Calculated properties

Q: What does DD-r2SCAN + one-dimensional multiphonon theory with HSE06 coupling give for the v_O-H_i associate in monoclinic gallium sesquioxide (at the O site with 3 Ga neighbors (average distance 1.91 Å), spin moment 0 μB in the +3 charge state and 1 μB in the +2 charge state, with the +3 charge state in a metastable structure) (remark: it has rearranged away from the named sites; one charge is never the lowest (negative U); the pair isn't bound at some charges; one vibration describes it poorly; from an extrapolated curve; near or past the s-wave limit, so it only shows fast capture; such values missed their lab check badly, and real capture can be far faster)?
A: The direct multiphonon capture cross-section at 300 K (electron capture at charge +3) is 3.7e-13 cm².